Q: What does PBEsol give for CuCoNi [I4mm, tetragonal]?
A: The net magnetic moment μ is 0.7 μB per atom.